First-principles data

B3LYP-D4/C-PCM with no outer waters gives [Ni(C$_3$H$_{10}$N$_2$)(H$_2$O)$_4$]²⁺ in aqueous solution (octahedral, triplet, ligand bound by 2 amine N; ligand, in any protonation state: 1,3-diaminopropane) a bond length d(Ni–N) to the amine donor of 2.072 angstrom, a shortest Ni–OH2 bond length of 2.124 angstrom and a longest Ni–OH2 bond length of 2.144 angstrom.